{"formula": "6H-perovskite NaBa3Ru2O9", "xc": "DFT (PBEsol)", "remark": "not the ground state", "max. atomic spin moment ms [μ_B]": 1.237}
{"formula": "RbCuCl3", "sg": "C2/c", "case": "neutral Cl vacancy (site 2 of 3), 40-atom cell", "xc": "DFT (PBEsol)", "max. atomic spin moment ms [μ_B]": 0.504}
{"formula": "MgMn2SnO6", "sg": "R3, #146", "xc": "AK13", "max. atomic spin moment ms [μ_B]": 4.411}
{"formula": "Mg2MnGaN4", "sg": "Pmn2_1, #31", "xc": "SCAN", "max. atomic spin moment ms [μ_B]": 1.790}